Calculated properties

| Crystal | Symmetry | System | Functional | Remark | Result |
|---|---|---|---|---|---|
| unsupported 6-cation-layer (001) slab cleaved from ferroelectric o-ZrO2 (Pca21) | - | polar axis c, 1×2 cell, with 2 × (OH⁻ added on the positive face and H⁺ added on the negative face), doped with 2 La for Zr and 1 O vacancy per 53 Å² cell, dopants in the outermost cation layer at the polarization's positive face | r2SCAN+rVV10 | this method missed its lab check; the doped film is only metastable with the dopants in the middle; includes a rearrangement of a face with the dopants in the middle | segregation energy relative to the film center (negative if favorable) -0.870 eV per La |
| amorphous In-Ga oxide (In:Ga = 2:1) | - | O atom (bonded to 2 In and 1 Ga; 3.82 Å from the defect) at interstitial H (charge -1; as a hydroxyl; nearest metals Ga at 2.5 Å, In at 2.5 Å, In at 2.9 Å, In at 2.9 Å and Ga at 2.9 Å) | r2SCAN | not checked against measurements; a learned potential made the glass; metals trap two of the electrons, and in HSE06 such forms are almost never as stable as charge +1; includes a lasting rearrangement of the glass; without the cell's charged background, about 0.2 eV higher per unit of positive charge; with the core hole its sign may differ | initial-state O 1s core-level shift (CLS) from the mean O binding energy in the defect-free film 0.14 eV; initial-state O 1s core-level shift (CLS) from the same atom's binding energy in the pristine structure 0.18 eV |
| Re diffusion along the coincidence interface of Mo(001) with TiN(001) | - | matched at 8:9 surface cells, rotated by 45°, TiN strained by -0.7% and -0.7% | RPBE | the same calculation in r2SCAN missed its lab check; an idealized interface | Arrhenius activation energy for diffusion along [010], including any point-defect formation term 2.90 eV; Arrhenius activation energy for diffusion along [-100], including any point-defect formation term 2.90 eV; minimum activation energy over directions, referenced to bulk diffusion -1.15 eV; segregation-corrected activation energy difference, Q_gb + E_seg − Q_bulk (easiest direction) -1.81 eV |
| the second intermediate in the aqueous cleavage of the Si-Si bond of SiH2F-SiH3 (a cluster model of silicon) by water (helped by NH3) | - | 3 further explicit waters, etchant at 1 mol/L, associative path; at this point: with the bond broken and a new group on the center | B3LYP-D4/C-PCM | - | internuclear distance of the scissile Si–Si bond to the leaving group 4.174 Å; new-bond length d(Si–O) 1.623 Å; ∠(new bond, bond to LG) 42 deg |
| gaseous SbI2 | - | name: antimony diiodide | binary-encounter-Bethe (BEB) theory on G0W0 levels//ωB97X-D3(BJ) | not checked against measurements | total electron impact ionisation cross-section at 50 eV 16.6 Å²; total electron impact ionisation cross-section at 70 eV 16.0 Å²; total electron impact ionisation cross-section at 100 eV 14.3 Å²; total electron impact ionisation cross-section at 200 eV 10.1 Å²; total electron impact ionisation cross-section at 500 eV 5.45 Å²; total electron impact ionisation cross-section at 1000 eV 3.18 Å² |
| SiO2/Si(110) interface | - | Si atom (bonded to 1 H at 1.48 Å, 1 O at 1.76 Å and 2 Si at 2.33 to 2.34 Å; bonded to the added H; 0.9 Å into the Si from the interface) at interstitial H (charge +1; 0.1 Å into the amorphous SiO2 from the interface) in a stack | r2SCAN ΔSCF on HSE06 geometries | atoms' shifts narrowly missed their lab check; one small model of the interface; atoms move off their sites; the frozen core made Si's shifts 12% too large in test molecules | Si 2p binding energy shift with respect to the average in the interior of defect-free silicon 1.77 eV |
| reaction Ru(acac)3* → Ru(acac)2* + acac* on Ru(0001) predosed with 5.7 NH per nm² | - | 1.59 nm² cell, acac: acetylacetonate | RPBE//rev-vdW-DF2 | the barrier may be far too high, as the path may not begin at the reactant's lowest pose; DFT didn't follow the whole path; the reactant is unbound in this method, so this means little | forward activation barrier from the adsorbed reactant 0.99 eV |
| reaction IrCl(CO)3* → IrCl(CO)2* + CO* on Si-terminated IrSi(011) (axes b < a < c) precovered with 7.6 Cl per nm² | - | 1.57 nm² cell | rev-vdW-DF2 | this method missed its lab check on clean surfaces' barriers; a bond is so stretched that an adsorbate may be little more than its pieces; the layer rearranges into a higher form than its reference, and a lower one may exist; an adsorbed state may be short-lived; it may split as it lands | forward activation barrier from the adsorbed reactant 0.44 eV |
| near-interfacial oxygen vacancy in the GeO2/Ge(111) system | - | 4.7 Å into the amorphous GeO2 from interface 1, at a site bonded to 2 Ge | HSE06 | one site in one model; one charge is only metastable; this method missed its lab check; includes rebonding | total mass-weighted displacement, +2/0 21.7 amu^½ Å |
| amorphous indium gallium oxide with an atomic In:Ga ratio of 1:5 | - | O atom (bonded to 3 Ga; 2.75 Å from the defect) (the higher in shift of 2 such) at an O vacancy with one H 3.2 Å away (charge -1; as H on metal; the missing O was bonded to 3 Ga; the metals nearest to the vacant site are Ga at 1.6 Å, In at 1.8 Å, Ga at 2.1 Å, Ga at 3.1 Å and Ga at 3.4 Å) | r2SCAN | not checked against measurements; a learned potential made the glass; metals trap two of the electrons, and in HSE06 such forms are almost never as stable as charge +1; without the cell's charged background, about 0.2 eV higher per unit of positive charge; with the core hole its sign may differ | initial-state O 1s core-level shift (CLS) from the mean O binding energy in the defect-free film 0.11 eV; initial-state O 1s core-level shift (CLS) from the same atom's binding energy in the pristine structure 0.27 eV |
| TiN(100) at zero adsorbate coverage | - | etch step O3(g) → O (on 1 Ti) + O2 (on 2 Ti) (O3 breaking its O-O bond), 1.16 nm² cell | RPBE//r2SCAN+rVV10 | not checked against measurements | ΔE_ads before reaction (negative if bound) -3.65 eV; reaction energy relative to the separated reactants -6.49 eV |
| amorphous Si3N4 with 4.3 NH2 and 4.3 NH per nm² | - | etch step (*N)2SiF2 + HF(g) + HF(g) → (*N)SiF3 + *NH + HF(g) (HF breaking the Si-N back bond, with a second HF as the proton's relay; once the site has reacted with 1 HF), at the Si that starts bonded to F at 1.59, F at 1.60, N at 1.71 and N at 1.73 Å, whose 1.71 Å bond breaks, 1.16 nm² cell | RPBE//r2SCAN+rVV10 | not checked against measurements; a better way to the gas may need less; its edge-sharing tetrahedra may be unusually reactive; one patch of a glass that a learned potential made; one site of one small amorphous model; the surface is metastable, as it has a lower form | E_des of the gaseous product 0.12 eV |
| reaction Rh(Cp)* → Rh(cyclo[CCHCHCHCH])* + H* on Si-terminated MnP-type RhSi(011) (axes b < a < c) precovered with 15.2 Si per nm² | - | 1.58 nm² cell | RPBE//rev-vdW-DF2 | the surface itself rearranges | forward activation barrier from the adsorbed reactant 1.74 eV |
| iron monoaluminide (FeAl) | Pm-3m | (211) slab, 16.2 Å slab, relaxed in the 1×1 cell, a cut that shares one atomic plane's atoms between the two sides, with Al outermost on one side and Fe on the other, on the side cut with Fe outermost, for the Fe atom 1.85 Å below the outermost atom | r2SCAN | a lower, probably false magnetic state was set aside | out-of-plane displacement Δz from the bulk site (positive outward) 0.01 Å; lateral atomic relaxation from the bulk-truncated position 0.04 Å; q_Bader -1.40 e; minimum Fe-Fe distance 2.055 Å |
| S diffusion along the coincidence-site-lattice interface between Cu(111) and O-terminated α-quartz SiO2(0001) | - | matched at 4:1 surface cells, rotated by 0°, SiO2 strained by 2.8% and 2.8% | RPBE | the same calculation in r2SCAN missed its lab check; an idealized interface | Arrhenius activation energy for diffusion along [-101], including any point-defect formation term 0.98 eV; Arrhenius activation energy for diffusion along [1-21], including any point-defect formation term 0.98 eV |
| the reaction Co(iPr-amd)2(g) + 2/3 Si3H8(g) → CoSi2(s) + 2 HiPr-amd(g) + 5/3 H2(g) | - | HiPr-amd: N,N'-diisopropylacetamidine, iPr-amd: N,N'-diisopropylacetamidinate | optB88-vdW//rev-vdW-DF2 | this method missed its lab check, putting depositions too far uphill | E_elec(products) − E_elec(reactants) -3.23 eV; reaction free energy at 200 °C with each gas at 1 bar -4.31 eV; reaction free energy at 300 °C with each gas at 1 bar -4.55 eV; reaction free energy at 400 °C with each gas at 1 bar -4.79 eV |
| an extra Ir atom in amorphous SiO2 of ordinary density, built by bond switching | - | mean over cells' lowest sites | PBEsol on r2SCAN geometries | not checked against measurements; the glass is a bond-switching model | (2+/+) double donor level above the valence band 0.80 eV; (+/0) donor level above the valence band 2.14 eV; (0/−) acceptor level above the valence band 3.47 eV |
| tetragonal (P42/nmc) ZrO2 with Sn on 6.25% of the cation sites | - | clamped to the polar phase's (001) plane at -2% biaxial strain, in its own lowest orientation, one quasi-random Zr30Sn2O64 cell | r2SCAN | the same calculation in r2SCAN+rVV10 missed its lab check | relative energy (polar Pca2_1 film = 0) 24.5 meV per formula unit |
| bond-breaking step CH3OH* → CH3* + OH* on Ir(211) with a pre-adsorbed (EtCp) layer of 1.6 nm⁻² | - | 1.82 nm² cell | rev-vdW-DF2 | not checked against measurements | reaction energy for separately adsorbed reactants and products -1.15 eV |
| wurtzite aluminium nitride | - | Mg at the Al position complexed with Zr at the Al position (Mg_Al–Zr_Al), charge +1, spin 1/2, about Cs symmetry, nucleus: N with 3 Al at 1.91 Å and 1 Mg at 2.18 Å, with the most spin | DD-PBE0 on HSE06 geometries | - | isotropic ¹⁴N hfcc 16.4 MHz; axial part b of the ¹⁴N hyperfine interaction (A∥ = a_iso + 2b) 30.9 MHz; ¹⁴N quadrupole coupling constant e²qQ/h 5.14 MHz; Voronoi spin population of the atom 0.649 electrons |
| Si(111), with one Cl on each top Si atom | - | C atom (in CH3; bonded to 3 H, and to Si of the surface) of reacted AlMe2(OiPr) (split into C4H10AlClO (with Cl from the slab, with no bond to the surface) and CH3 (on Si)), coverage 0.87 per nm² | r2SCAN ΔSCF on r2SCAN+rVV10 geometries | not checked against measurements; other products may be lower | C 1s BE shift from the gas-phase DMAI value for C with bonds to 3 H and Al -0.64 eV; initial-state part of the C 1s shift (relative to C bonded to 3 H and Al in gaseous AlMe2(OiPr)) 1.48 eV; final-state C 1s core-level shift contribution relative to the C bonded to 3 H and Al in free AlMe2(OiPr) molecules -2.12 eV |
| an As dangling bond (backed by two Ga and one Al) near the interface of Al2O3 on As-terminated GaAs(001) | - | 1.0 Å into the GaAs from interface 2, the lower As-terminated (001) face of GaAs against Al2O3, total charge -1, reaction: As-H + H in a bond of the channel → bare As + H2 | r2SCAN + harmonic transition-state theory | one path at one site in one model; a route with other bond changes is lower; the bonds that change differ from those named; only H's modes are counted; no tunnelling; not checked against measurements | KIE (k_H/k_D) of the forward reaction at 125 °C 2.5; KIE (k_H/k_D) of the forward reaction at 400 °C 1.9; k_H/k_D for the reverse reaction at 125 °C 3.7; k_H/k_D for the reverse reaction at 400 °C 2.6 |
| Mo3Al | Pm-3n | randomly placed interstitial O atoms, 12.0 per 100 lattice sites | PBEsol | - | typical nearest-neighbor distance d(O–O) 2.88 Å; typical interatomic distance from oxygen to the closest aluminum atom 1.80 Å; typical interatomic distance from oxygen to the closest molybdenum atom 2.01 Å; typical nearest-neighbor distance d(Al–Al) 4.10 Å; typical interatomic distance from aluminum to the closest molybdenum atom 2.65 Å; typical nearest-neighbor distance d(Mo–Mo) 2.46 Å |
| wurtzite gallium mononitride | P6_3mc | Fe at the Ga position complexed with P at the N position (Fe_Ga–P_N), charge -1, Cs symmetry, local vibrational mode: the 2nd highest of 3, in a phonon gap | r2SCAN | - | fraction of the mode's kinetic energy localized on the defect's P atom 0.72; kinetic energy fraction of the mode localized on the larger contributor of the 2 Ga neighbors at 2.20 Å from the defect P 0.13; squared amplitude of the normalised mass-weighted eigenvector on a Ga atom 2.20 Å from the defect P, smaller of 2 such values 0.10; polar angle θ of the displacement relative to c (defect P) 84 deg |